Simulation summary

| Crystal | Symmetry | Method | Remark | Bulk modulus [GPa] | observed |
|---|---|---|---|---|---|
| orthorhombic intermetallic V₂CuNi₅ | Cmmm | SevenNet-l3i5 (machine-learned potential) | - | 203 | - |
| monoclinic beryllium vanadium oxide (BeV₂O₆) | C2 | GGA-PBEsol | - | 52 | - |
| tetragonal lithium indium gallium sulfide (Li₂InGaS₄) | I4̄ | r²SCAN | - | 44 | - |
| orthorhombic ScAuSnS₂Se | Cmcm | PET-MAD-S 1.6 (machine-learned potential) | - | 49 | - |
| cubic ordered Mg₀.₇₅Hg₀.₂₅Te | P4̄3m | HSE | - | 38 | - |
| tetragonal HfGeO₄ | I4₁/amd | MACE-MPA-0+D3(BJ) (machine-learned potential) | - | 210 | HfGeO4 (I41/a): bulk modulus = 242 GPa |
| tetragonal intermetallic Sr₃Ca₄ | I4/mmm | PET-MAD-S 1.6 (machine-learned potential) | doubtful: it relaxed to a cell whose proportions differ from the given one's by over 8% | 15 | - |
| fergusonite YNbO4 | C2/c | GGA-PBEsol | - | 155 | - |
| tetragonal intermetallic Mn₄CoNi₁₅ | P4/mmm | PET-OMat-S (machine-learned potential) | - | 179 | - |
| monoclinic intermetallic Ba₂PdGa₂ | C2/m | PET-MAD-S 1.6 (machine-learned potential) | - | 34 | - |
| orthorhombic intermetallic Pd₆Pt₂In | Immm | GGA-PBEsol | - | 208 | - |
| monoclinic intermetallic Ni₇In₃ | C2/m | GGA-PBEsol | - | 168 | - |